With r2SCAN, we obtain for the vanadium hafnium tantalum silicide VHf$_{2}$TaSi$_{4}$ in #47 (pressure: 12 GPa) a density of states within about 0.2 eV of the Fermi level of 0.415 states/eV per atom.

With WC, we obtain for SnTe2 in P-3m1 a density of states within about 0.2 eV of the Fermi level of 0.533 states/eV per atom and a mean Fermi velocity of 9.613 10⁵ m/s.

Calculations on the Fe-Ga-Al compound Fe$_{5}$Ga$_{2}$Al in #139 (non-spin-polarized) with PBEsol yield a volume of 11.1 Å³/atom.

With TM, we obtain for the yttrium ruthenium silicide YRu$_{4}$Si$_{6}$ in #121 (uniaxial strain ε = -3% along [110]) a theoretical band gap of 0.00 eV.

Calculations on the Hf-Mo compound Hf$_{4}$Mo$_{3}$ in #166 with PBEsol yield an elastic constant C33 of 164.3 GPa, an elastic constant C44 of 47.94 GPa, a Poisson's ratio (Hill average) of 0.399, a longitudinal speed of sound in a polycrystal of 3.867 km/s, a transverse speed of sound in a polycrystal of 1.585 km/s and an elastic Debye temperature of 203.1 K.

Calculations on TiNb$_{3}$SSe$_{7}$ in #6 with HSE06+D3(BJ) (remark: doubtful: a missing or small moment may come from starting with too little spin, or none) yield a largest spin moment on one atom of 0.498 μB.

With MS-PBEl, we obtain for Ge$_{2}$C$_{3}$ in #74 (remark: doubtful: it includes the strain energy of another functional's geometry) an energy of formation of 0.57 eV/atom.

With PBEsol, we obtain for Sn$_{5}$C$_{3}$Ge$_{2}$ in #156 (shear strain of +3.38% between the [1-100] and [11-20] directions) a mean distance to the nearest neighbour of 2.278 Å, a shortest distance from Sn to its first shell of neighbours of 2.191 Å and a longest distance from Sn to its first shell of neighbours of 2.306 Å.

Calculations on Ba$_{2}$InO$_{3}$F in #129 with SevenNet-l3i5 (machine-learned potential) yield an energy of formation of -2.53 eV/atom.

With HSE06, we obtain for the zinc iron chromium oxide ZnFe$_{2}$CrO$_{6}$ in #146 a largest spin moment on one atom of 4.141 μB.

With rMS-RPBEl, we obtain for the barium silver aluminum selenide BaAg$_{2}$AlSe$_{4}$ in #121 a theoretical band gap of 0.00 eV.

Calculations on Pb4SSeTe2 in Imma (Imma order with 62% unlike pairs) with HSE06 yield an energy relative to the Cmmm order of -10.40 meV/atom.